Simulation summary

formula & space group & system & method & remark & computed bandgap energy [eV] \\
\hline
TiCoAl & No. 107 & (100) surface plane, 8.5 Å film & HISS & - & 0.0 \\
Mg$_{2}$LaZn$_{2}$ & No. 139 & (100) surface plane, 6.5 Å film & HSE12 & - & 0.0 \\
ordered Rb$_{0.2}$K$_{0.8}$F & - & (110) thin film, about 11 Å thick ({321} on the underlying cubic axes), with Tl for the outermost K & SOGGA & - & 4.8 \\
CaMgSbI & No. 166 & - & HSE12+SOC & - & 2.1 \\
Ca$_{4}$Tl$_{4}$S$_{4}$Br$_{3}$Cl & No. 160 & - & r²SCAN+rVV10 & - & 2.7 \\
orthogersdorffite (NiAsS) & - & (010) surface plane, 11.2 Å film & HSE12s & - & 0.0 \\
Ta$_{4}$InSe$_{4}$S$_{4}$ & No. 216 & (001) surface plane, 15.6 Å film & TM & - & 0.0 \\
GaAl4As3Sb2 & I-4m2 & (100) surface, 6.2 Å film & HISS & - & 0.8 \\
Hf$_{2}$Au$_{3}$ & No. 139 & (110) surface plane, 9.8 Å film & HISS & - & 0.0 \\
W$_{3}$TeO$_{12}$ & No. 148 & - & r²SCAN & doubtful: two programs disagree under PBEsol & 2.3 \\
YSc$_{2}$CuAl$_{3}$Ge$_{2}$ & No. 38 & - & PBEsol & - & 0.0 \\
Hf$_{2}$Cu$_{2}$SnSiAsP & No. 24 & - & HSE06 & - & 0.0 \\
Sc$_{4}$P$_{2}$SbAsO$_{16}$ & No. 71 & - & PBE0 & - & 3.5 \\
YRhBi2 & P4/nmm & - & PBEsol & - & 0.0 \\
Nb$_{4}$Mo & No. 87 & (110) surface plane, 20.6 Å film & HSE06 & - & 0.0 \\
CdSn2As2 & R-3m & (11-20) surface, 8.1 Å film & PBEsol & - & 0.0 \\